Computed values

| compound | space group | case | method | remark | ionization potential [eV] |
|---|---|---|---|---|---|
| (100) ordered Mg0.5Zn0.5O surface | No. 115 | 4.9 Å slab | DFT (r2SCAN) | - | 5.72 |
| (001) titanium orthosilicate surface | No. 14 | 9.5 Å slab | DFT (PBEsol) | - | 6.41 |
| Lu2Te3 | Fddd | (001) surface, 12.6 Å film | DFT (PBEsol) | - | 4.93 |
| InB2P2As | P3m1 | (11-20) surface, 7.0 Å film | r2SCAN+SOC | - | 5.15 |
| (11-20) AlGa4N2P3 surface | No. 160 | 3.6 Å slab | DFT (r2SCAN) | - | 5.99 |
| (110) fluorite-type mercury difluoride surface | - | 15.7 Å slab | r2SCAN+SOC | - | 7.40 |
| TlAsS2 | No. 2 | nanosheet, 1 monolayer | HSE12 | - | 5.54 |
| MgSn3O4 | C2/m | sheet, 1 layer | rVV10 | - | 5.10 |
| (010) strontium dioxide surface | No. 15 | 5.7 Å slab | r2SCAN+rVV10 | - | 2.84 |
| V2MgO2F8 | - | neutral vanadium monovacancy (v_V) in a sheet, 26-atom host supercell | LDA+U | doubtful | 9.27 |
| (11-20) ordered CdS0.75Te0.25 surface | No. 160 | 6.3 Å slab | hybrid DFT (HSE06) | - | 6.12 |
| (001) Ra2GeO4 surface | No. 139 | 13.3 Å slab | r2SCAN+D3(BJ) | - | 2.81 |